Compound; Space group; System; Functional; Remark; Result
MgFe3C; Pm-3m; -; DFT-r2SCAN; -; "density of states within about 0.4 eV of the Fermi energy 0.810 states/eV per atom; spin polarization near the Fermi level -59.17 %; maximum site-projected spin moment 2.506 Bohr magnetons"
Ta2W2S3Se5; Cm; -; rev-vdW-DF2; -; density of states within about 0.4 eV of the Fermi energy 0.384 states/eV per atom
monoclinic TaNb3Ru; Cm; -; DFT-r2SCAN; -; "density of states within about 0.4 eV of the Fermi energy 0.650 states/eV per atom; E_mix (ref. Nb4Ru and Ta4Ru, both R-3m) 16.99 meV atom⁻¹"
TiIrAl5; P4/mmm; neutral Ti-on-Al antisite (11-fold site), 28-atom cell; DFT-HSE06; -; density of states within about 0.4 eV of the Fermi energy 0.324 states/eV per atom
orthorhombic TaRhCu2Ni2; Imm2; -; DFT-HSE06; -; "density of states within about 0.4 eV of the Fermi energy 0.464 states/eV per atom; G_H 90.09 GPa; polycrystalline Young's modulus (Hill) 238.2 GPa; highest phonon frequency at q = 0 for the cell used in the calculation 414.5 cm-1; E_mix (ref. TaRhNi4 and TaRhCu4, both F-43m) 19.54 meV atom⁻¹; isotropic Poisson ratio (VRH) 0.322"
trigonal CsRbHgF6; P3m1; neutral oxygen at an interstitial site, 27-atom cell; r²SCAN+D4; -; density of states within about 0.4 eV of the Fermi energy 0.498 states/eV per atom
orthorhombic MgCu2O3; Pmmn; -; DFT-PBEsol; -; density of states within about 0.4 eV of the Fermi energy 0.352 states/eV per atom
tetragonal HfZr2Ga2; P4/mbm; aluminum-on-gallium substitution, 1 in 12; DFT-r2SCAN; -; density of states within about 0.4 eV of the Fermi energy 0.969 states/eV per atom
cubic Ir2ZnGa; Fm-3m; -; HISS; doubtful; density of states within about 0.4 eV of the Fermi energy 0.202 states/eV per atom
tetragonal Ti2PdSi2; P4/mbm; -; MS-B86bl; -; density of states within about 0.4 eV of the Fermi energy 0.538 states/eV per atom
ScCu2O4; I41/a; neutral He interstitial, 28-atom cell; DFT-PBEsol; -; "density of states within about 0.4 eV of the Fermi energy 0.387 states/eV per atom; spin polarization near the Fermi level 26.08 %; total magnetization of the cell 3.357 Bohr magnetons; maximum site-projected spin moment 0.332 Bohr magnetons"
Hf2TiPt9; P4/mmm; neutral Hf vacancy, 48-atom cell; DFT-PBEsol; -; density of states within about 0.4 eV of the Fermi energy 0.376 states/eV per atom
tetragonal Ca4Mg; I4/m; neutral magnesium vacancy, 25-atom cell; DFT-PBEsol; -; density of states within about 0.4 eV of the Fermi energy 1.212 states/eV per atom
orthorhombic MnFe5CoNi; Immm; neutral nickel on the cobalt site, 32-atom cell; DFT-r2SCAN; -; "density of states within about 0.4 eV of the Fermi energy 0.714 states/eV per atom; spin polarization near the Fermi level -51.62 %; total magnetization of the cell 77.89 Bohr magnetons; maximum site-projected spin moment 3.001 Bohr magnetons"
rhombohedral Nb2W3Mo2; R-3m; neutral tungsten on the niobium site, 28-atom cell; SCAN+rVV10; -; density of states within about 0.4 eV of the Fermi energy 0.428 states/eV per atom
trigonal GeSi3C3Sn; P3m1; phosphorus-on-silicon substitution (site 2 of 6), 16.7% P; WC; -; density of states within about 0.4 eV of the Fermi energy 0.154 states/eV per atom